Simulation summary

Calculations on the gas-phase reaction SiBr3OH + H2O → SiBr2(OH)2 + HBr with r²SCAN-D4//ωB97X-D3(BJ) (remark: the same calculation in ωB97M-V missed its lab check on activation energies; part of the path wasn't followed, so the barrier may be higher) yield an enthalpy barrier at 298 K with respect to the free reactants on the singlet potential energy surface of 46.8 kJ mol⁻¹. Calculations on one impact of a neutral 75 eV Ar atom on Si(100)-(2×1):Cl with one Cl per dimer Si atom (normal incidence, aim point 0.1 Å from the highest-lying Si, line–atom distances 0.75 Å (Cl, 1.9 Å above top) and 0.10 Å (Si, at top), 0 K slab, depth = distance below the highest host atom, negative when above) with r²SCAN molecular dynamics (remark: one trajectory, not a mean) yield a nearest-neighbor distance of the projectile at t = 19.6 fs of 1.58 angstrom, a nearest-neighbor distance of the projectile at t = 24.5 fs of 2.18 angstrom, a nearest-neighbor distance of the projectile at t = 63.1 fs of 2.35 angstrom, a nearest-neighbor distance of the projectile at t = 176 fs of 3.95 angstrom, a nearest-neighbor distance of the projectile at t = 296 fs of 3.00 angstrom and a nearest-neighbor distance of the projectile at t = 392 fs of 4.02 angstrom. Calculations on a C atom (in a molecule with no bond to the surface; bonded to H and 2 C; one of 3 alike) of intact adsorbed pyridine on am-SiO2 with a surface OH concentration of 4.1 per nm² (adsorption density 0.69 nm⁻²) with HSE06 ΔSCF on r²SCAN+rVV10 geometries (remark: not checked against measurements; one small patch, and a learned potential made the glass; the surface is metastable, as it has a lower form) yield a ΔBE(C 1s) relative to C bonded to H and 2 C in gas-phase pyridine, 3-atom average of -0.25 eV. With TASK on r²SCAN geometries, we obtain for heavily tellurium-doped AlN (P63mc, 2.78% of the nitrogen replaced, 1.3×10²¹ dopant atoms/cm³) (periodic neutral dopants, r2SCAN lattice of the undoped material, dopant site symmetry m, SOC not included) (remark: not checked against measurements) an rms electron–defect scattering matrix element of the dopant multiplied by supercell volume Ω, for q = 0.63 Å⁻¹ at 0.80 eV from the conduction band edge of 88 eV Å³. Calculations on HfO2 (polar orthorhombic Pca2₁) doped with Y on 6.25% of the cation sublattice and charge-balanced by vacancies on 1.56% of O sites (ε = +3% (biaxial), (001) film, Hf30Y2O63 SQS supercell, uniform P reversal along the tetragonal-mediated path) with DFT-LDA (remark: not checked against measurements; the tetragonal structure is no minimum here, so the path may pass by others) yield an energy offset of the reversed-polarization state from the starting state, without dopant migration of 13.7 meV per formula unit and a switched charge density along c divided by two (Ps) of 42.7 μC/cm2. With HSE06 ΔSCF, we obtain for an In atom (bonded to 6 O at 2.01 to 2.42 Å; 2.7 Å from the defect's centre; 2.6 Å into the amorphous InGa3Zn2O8 from the interface) at an O vacancy with added N (charge +5; 0.3 Å into the amorphous InGa3Zn2O8 from the interface) in a stack of a-HfO2 on a-InGa3Zn2O8 (remark: atoms' shifts narrowly missed their lab check; one small model of the interface; includes a wider rearrangement of the stack; atoms move off their sites) a ΔBE (In 3d, same atom, with defect minus without) of 0.98 eV. Calculations on inward diffusion of F at the Rh(100) surface (the most weakly bound atom of an adsorbed layer of 10.4 F atoms/nm² (6 per cell), with the others left on the surface, from its most stable site on the surface to that up to 2.15 Å deep) with BEEF-vdW on rescaled rev-vdW-DF2 geometries (remark: not checked against measurements; the saddle leads to a state with another adatom moved) yield an Ea (overall, without ZPE) of 2.32 eV. With PBEsol ΔSCF on r²SCAN+rVV10 geometries, we obtain for an F atom (in F5W; bonded to W) of the adsorbed product of the step WF6 → WF5* + F* on bare Co(0001) surface (adsorption density 1.19 nm⁻²) (remark: its lab check passed, but had no case like this; the product may have lower forms) a F 1s core-level binding energy (CLBE, Fermi-level reference, aligned to one measured peak) of 684.39 eV. With rev-vdW-DF2, we obtain for the band of the N-C stretch of CH2 bonded to C and N (mixed with the N-C stretch of CH3 bonded to N; the higher in wavenumber of 2 such; 3 modes per cell) at the reacting site after the step Si-H* + Hf(NEtMe)4 → Si-Hf(NEtMe)3* + HNEtMe on H-passivated Si0.5Ge0.5(100)-2×1 surface with one H atom per dimer atom (simulation cell of 1.2 nm²) (remark: not checked against measurements; one random arrangement of the alloy; the product may have lower forms) an out-of-plane IR intensity per cell of 18 km/mol. With HSE06 hybrid DFT, we obtain for La replacing Zr neighboring F replacing O (La_Zr–F_O) in ZrHfO4 in Pc (polar orthorhombic phase, Hf and Zr in alternate (001) planes, charge -1, spin 1/2, on the O site with 1 Hf and 2 Zr at a mean 2.11 Å, about C1 symmetry, nucleus: Zr with 6 O at 2.11 to 2.42 Å and 1 F at 2.17 Å, with the most spin) (remark: hardly checked against measurements for such a metal; this charge is never the stable one; much of the isotropic part may be the PAW potential's error; the isotropic part is numerically unsure by about 3 MHz; the orbital term is left out, and may be large; the isotropic part lacks core polarization) a ⁹¹Zr isotropic hyperfine coupling constant of 83.0 MHz. Calculations on Zr on Al's site next to interstitial H in alpha-Al2O3 in R-3c (charge -2, spin 1, about C3 symmetry, nucleus: O with 4 Al at 1.84 to 2.00 Å, 3.21 Å from the atom with the most spin, mean of 3 alike) with DD-PBE0 on HSE06 geometries yield an isotropic part of the ¹⁷O hyperfine tensor of -8.80 MHz, an electron–nuclear dipolar coupling constant T for ¹⁷O (A∥ = A_iso + 2T) of -0.87 MHz, a nuclear quadrupole coupling constant of ¹⁷O of 2.25 MHz and a net unpaired spin inside the atomic Voronoi polyhedron of 0.026 electrons. Calculations on the gas-phase oxidative addition Rh(acac)(cod) + CH4 → RhH(acac)(CH3)(cod) (acac: acetylacetonate, cod: 1,5-cyclooctadiene) with PBE0-D3(BJ)//ωB97X-D3(BJ) (remark: the same calculation in ωB97M-V missed its lab check on activation energies) yield an enthalpy barrier at 298 K with respect to the free reactants on the singlet potential energy surface of 155.4 kJ mol⁻¹. Calculations on Mn on Hf's site in HfSiO4 in I41/amd (charge +2, spin 5/2, about Cs symmetry, nucleus: O with 1 Si at 1.72 Å and 1 Mn at 2.07 Å, 2.07 Å from the atom with the most spin) with DD-PBE0 on HSE06 geometries (remark: the sign means little, as η is near 1) yield a nuclear quadrupole coupling constant of ¹⁷O of 3.87 MHz. Calculations on the reaction Ir(MeCp)* → Ir(cyclo[C(CH2)CHCHCHCH])* + H* on Ir(211) with harmonic transition-state theory on r²SCAN+rVV10//rev-vdW-DF2 (remark: the same calculation in rev-vdW-DF2 missed its lab check on barriers; an adsorbate's ring lies on the surface, and has nearly left its metal) yield a log10 kb (s⁻¹ per site, unit coverages) at 300 °C of -0.9. With G0W0@ωB97X-D3(BJ)//ωB97X-D3(BJ), we obtain for gaseous GaFCl (name: chlorofluorogallium) (remark: not checked against measurements) an IE of occupied level 7, numbered from the top with degenerate levels merged of 16.1 eV, an IE of occupied level 8, numbered from the top with degenerate levels merged of 16.7 eV, an IE of occupied level 9, numbered from the top with degenerate levels merged of 25.1 eV, an IE of occupied level 10, numbered from the top with degenerate levels merged of 25.4 eV, an IE of occupied level 11, numbered from the top with degenerate levels merged of 27.9 eV and an IE of occupied level 12, numbered from the top with degenerate levels merged of 28.0 eV. Calculations on Mn on Ga's site next to interstitial H in wurtzite GaN in P63mc (charge 0, spin 5/2, about C3v symmetry, nucleus: Ga with 4 N at 1.94 to 1.99 Å, 4.46 Å from the atom with the most spin) with DD-PBE0 on HSE06 geometries (remark: the isotropic part lacks core polarization) yield an isotropic hyperfine parameter a(⁶⁹Ga) of 17.8 MHz and a ⁶⁹Ga anisotropic hyperfine parameter b (A∥ = a + 2b) of 1.30 MHz. With LAK on r²SCAN geometries, we obtain for an O atom (bonded to 3 In and 1 Zn; 2.91 Å from the defect) at interstitial H (charge +1; as a hydroxyl; nearest metals Zn at 2.4 Å, Zn at 2.5 Å, Zn at 2.5 Å, In at 2.6 Å and In at 2.7 Å) in amorphous In-Ga-Zn oxide (In:Ga:Zn = 5:1:3) (remark: such values missed their lab check; a learned potential made the glass; the structure isn't a minimum in HSE06; includes a lasting rearrangement of the glass) a nuclear quadrupole coupling constant C_Q of ¹⁷O of 3.86 MHz. With HISS, we obtain for a regular Zr-O bond near the interface of amorphous ZrO2 on amorphous Al2O3 (1.3 Å into the amorphous ZrO2 from interface 1, total charge 0, reaction: Zr-O + H2 → Zr-H + H-O) (remark: one path at one site in one model; an end point may not be fully relaxed; not checked against measurements) an initial-state energy on the reaction path, measured from the bare neutral site and isolated H2 of 1.17 eV. Calculations on an unsaturated bond on Si coordinated by two Si atoms and one O atom close to where the HfO2/SiO2 film meets the Si(001) surface (model 2) (0.5 Å into the Si from interface 1, the upper (001) face of Si against SiO2, total charge 0, reaction: Si• + HF → Si-F + H) with r2SCAN meta-GGA (remark: one path at one site in one model; the released atom ends up bonded, not free; the reactants have a lower arrangement; not checked against measurements) yield an initial-state energy relative to the isolated neutral dangling bond and gas-phase HF of -0.30 eV. Calculations on bismuth-doped InSb (F-43m) with a dopant concentration of 4.5×10²⁰ atoms/cm³ (3.12% of the antimony replaced) (non-SOC calculation, ordered array of charge-neutral dopants, undoped r2SCAN+rVV10 cell parameters) with HSE06 on r²SCAN geometries (remark: not checked against measurements) yield a doped-to-undoped conduction band velocity ratio at the filling level for one electron per dopant, corrected for supercell band folding of 1.01, a conduction-band unfolding weight at the nominal Fermi energy for one electron per impurity of 99 %, a Bi character of the conduction band at the Fermi level corresponding to one electron per dopant of 1.6 % and a contribution of the replaced host atom to the conduction band before doping, at the Fermi level for one electron per dopant of 1.5 %. Calculations on a C atom (bonded to 3 H and N; one of 2 alike) of intact adsorbed SiMe3(NMe2) on fluorinated wurtzite ZnO(10-10), with 11.9 F per nm² (coverage 0.75 per nm²) with PBEsol ΔSCF on r²SCAN+rVV10 geometries (remark: not checked against measurements; the surface is metastable, as it has a lower form; a bond of the surface opens) yield a C 1s core-electron binding energy (CEBE) relative to that of C with 3 H and one N as bonded neighbours in the free Me3SiNMe2 molecule of 0.92 eV. With r²SCAN molecular dynamics, we obtain for the recoil ejection of Br from the surface of initially bare Ge(100), with buckled dimers (p(2×2)), then modified (added HBr: 0.8 per nm²) (kick along the outward normal to the Br atom, which has 1 Br-Ge bond to the surface and is outermost, 1.28 nm² cell at 0 K, one trajectory after a recoil of 3.839 eV) a Br kinetic energy perpendicular to the surface at 18.39 fs of 3.13 eV, a Br kinetic energy perpendicular to the surface at 38.19 fs of 2.23 eV, a Br kinetic energy perpendicular to the surface at 60.19 fs of 1.53 eV, a Br kinetic energy perpendicular to the surface at 90.99 fs of 0.93 eV and a Br kinetic energy perpendicular to the surface at 126.19 fs of 0.66 eV. Calculations on H at an interstitial site neighboring P replacing C (H_i–P_C) in 4H-SiC (hexagonal C site, spin moment 0 μB in charge state +2 and 1 μB in charge state +1, metastable in charge state +2) with HSE06 hybrid DFT (remark: one charge is never the lowest (negative U); the pair isn't bound at some charges; such values missed their lab check) yield an E_rel (q = +2, from the q = +1 geometry) of 1.70 eV. Calculations on an O atom (bonded to 1 In, 1 Ga and 1 Zn; 3.02 Å from the defect) at an O vacancy (charge +2; the missing O was bonded to 2 In, 1 Ga and 1 Zn; nearest metals In at 2.3 Å, Zn at 2.3 Å, In at 2.9 Å, Ga at 2.9 Å and Ga at 3.4 Å) in amorphous In-Ga-Zn-O (In:Ga:Zn = 2:3:1) with HSE06 on r²SCAN geometries (remark: such values missed their lab check; a learned potential made the glass) yield a nuclear quadrupole coupling constant C_Q of ¹⁷O of 4.68 MHz. Calculations on TaBr5* → TaBr4* + Br* on H-precovered, Al-terminated Al3Ta(110) (17.2 H/nm²) (A = 1.4 nm²) with rev-vdW-DF2 (remark: this method missed its lab check on clean surfaces' barriers; the saddle has no imaginary mode on a rigid slab; the surface itself rearranges; the layer rearranges into a higher form than its reference, and a lower one may exist; the search may have missed a lower arrangement of the layer; may include a further rebuilding of the surface; any barrier to entering the layer is left out; the saddle is mainly another motion than the bond's breaking) yield an ETS − E(gas-phase reactant) of -1.15 eV. With LAK on r²SCAN geometries, we obtain for an O atom (bonded to 1 In and 2 Ga; 3.85 Å from the defect) at an O vacancy (charge +2; the missing O was bonded to 1 In and 2 Ga; nearest metals Ga at 1.7 Å, Ga at 2.0 Å, In at 2.5 Å, Ga at 3.0 Å and Ga at 3.0 Å) in a-In-Ga-O (cation ratio In:Ga = 1:2) (remark: such values missed their lab check; a learned potential made the glass) a nuclear quadrupole coupling constant C_Q of ¹⁷O of 5.05 MHz. With LAK on r²SCAN geometries, we obtain for the metal atom (of those within 4 Å) whose 1s level changes most at interstitial H (charge +1) in amorphous In-Ga-Zn oxide (In:Ga:Zn = 1:3:2) (remark: such values missed their lab check; a learned potential made the glass; some sites include a lasting rearrangement of the glass) a site-averaged magnitude of the ⁶⁷Zn NMR quadrupolar coupling C_Q (15 such Zn sites) of 28.5 MHz, a minimum absolute nuclear quadrupole coupling constant C_Q of zinc-67 among 15 sites where that atom is zinc of 16.5 MHz, an unsigned ⁶⁷Zn QCC (C_Q), max. over 15 Zn sites of 52.7 MHz, a 1σ width of the distribution of zinc-67 quadrupolar coupling (C_Q) magnitudes over 15 Zn sites of 11.2 MHz, an absolute ⁷¹Ga C_Q (mean of 15 sites where that metal is Ga) of 17.5 MHz and a minimum absolute ⁷¹Ga quadrupolar coupling constant C_Q among 15 sites where that atom is Ga of 5.7 MHz. With RPBE + transition-state theory with a kT/h prefactor, we obtain for an O vacancy near the interface of SiO2 on Si0.75Ge0.25(110) strained to Si (0.1 Å into the Si0.75Ge0.25 from interface 1, total charge 0, reaction: Si-Si + H2 → Si-H + H-Si) (remark: one path at one site in one model; not checked against measurements) a base-10 logarithm of the zero-point-corrected forward rate in s⁻¹ at 125 °C of -15.6, a base-10 logarithm of the zero-point-corrected forward rate in s⁻¹ at 400 °C of -3.7, a log10 kr (s⁻¹, ZPE-corrected, T = 125 °C) of -15.7 and a log10 kr (s⁻¹, ZPE-corrected, T = 400 °C) of -3.8. Calculations on the reaction BH3* → BH2* + H* on Mo(321) precovered with 16.2 B per nm² (1.11 nm² cell) with rev-vdW-DF2 (remark: the barrier may be too high, as the path starts above the reactants' lowest state; the surface itself rearranges; the layer rearranges into a higher form than its reference, and a lower one may exist; the search may have missed a lower arrangement of the layer) yield a boron-hydrogen distance in the activated complex (bond being broken) of 1.82 angstrom, a magnitude of the TS imaginary frequency with the slab atoms held fixed of 393 cm⁻¹, a net Bader charge of the adsorbate at the transition state of -0.88 e and a change in forward activation energy on including zero-point energy of -0.09 eV. Calculations on the mean spectrum of 8 random O atoms in amorphous In-Ga-Zn-O (In:Ga:Zn = 2:1:3) (sample 1, generated by quenching, no defect introduced, smeared by 1 eV, energy axis anchored to the peak position measured for ZnO) with LAK with a full core hole on r²SCAN geometries (remark: not checked against measurements; a learned potential made the glass) yield a maximum cross-section σ_max of the 1st of 2 O K-edge absorption peaks of 0.97 Mb and an O K-edge XAS peak cross-section (peak 2 of 2) of 0.68 Mb. Calculations on vacancy-assisted Os migration in WC in P-6m2 (on the W sublattice, in a pair with one W vacancy) with optB86b-vdW on r²SCAN geometries (remark: the same calculation in r2SCAN missed its lab check) yield a diffusion activation energy at constant vacancy concentration of 3.87 eV. With r2SCAN meta-GGA, we obtain for an H atom (neighbours Zn at 1.75 Å (which has 3 O), In at 1.98 Å (4 O), In at 2.02 Å (4 O); nearest O at 2.55 and 2.61 Å) at an O vacancy holding one H (charge 0; as H on metal; the missing O was bonded to 3 In; nearest metals In at 1.8 Å, In at 2.0 Å, In at 2.2 Å, Zn at 3.1 Å and Zn at 3.3 Å) in low-density a-InGaZnO4 (ρ = 4.75 g/cm³) (remark: not checked against measurements; a learned potential made the glass; it may ionize in a larger cell; this form is never the stable one in HSE06) an isotropic hyperfine coupling a_iso(¹H) of 160 MHz, a smallest-magnitude principal value of the ¹H hyperfine tensor of 155 MHz, a principal hyperfine parameter Aii of ¹H (second largest in magnitude) of 156 MHz and a principal hyperfine parameter Aii of ¹H (largest in magnitude) of 170 MHz.